Computed values

1. CaYIr4 [F-43m], Lu substituting for Y, 1 in 4: HSE06 substitution energy 0.1 eV
2. InGa4P5 [R3m]: r2SCAN calculated band gap 1.5 eV
3. In2AsSb [Pmc21]: r2SCAN elastic Debye temperature 220.9 K
4. LaAlWO6 [P312]: HSE06 formation energy -2.9 eV per atom